Compound  Symmetry  System  experimental value  Method  Result
SrCaRu2O6  I-42m  +3% biaxial strain in the (001) plane  -  GGA-PBEsol  lattice strain perpendicular to the (001) planes -4.121 %
TiO2  P3121  -1.5% uniaxial strain along [0001]  unstrained TiO2 (rutile, P42/mnm): density 4.26 g/cm³ (white pigment)  GGA-PBE  lattice constant a 5.788 angstrom; cell length c 6.225 angstrom; density 2.203 g/cc; average nearest-neighbor distance 1.819 angstrom; distance from oxygen to the closest atom in its first coordination shell 1.819 angstrom; longest O–neighbour distance in the first coordination sphere 1.819 angstrom
Fe2CoNi  P4/mmm  -2.25% uniaxial strain along [100], other dimensions held  -  GGA-PBEsol  average nearest-neighbor distance 2.436 angstrom; distance from iron to the closest atom in its first coordination shell 2.436 angstrom; longest Fe–neighbour distance in the first coordination sphere 2.491 angstrom
RbBiSe2  R-3m, rhombohedral  -  -  GGA-PBE  electron effective mass 0.18 m₀